Formula; Space group; System; Theory; Remark; Result; observed
rhombohedral Ti2MnB6; R-3m; -; HSE06 hybrid DFT; -; calculated electronic band gap 0.00 eV; -
NbZr2TiN4; Pmm2; on the lattice of HfZr2TiN4; HSE06 hybrid DFT; -; calculated electronic band gap 0.00 eV; -
tetragonal TlAlPAs; P-4m2; -; PET-OMAD-S (machine-learned potential); -; ΔEf -0.12 eV/atom; -
orthorhombic PbWO4; Cmcm; -; PET-MAD-S 1.6 (machine-learned potential); without LO-TO splitting; top zone-centre optical mode 856 cm⁻¹; PbWO4 (scheelite, I41/a): highest zone-centre phonon = 905 cm⁻¹ (single crystal, Raman, Ag mode)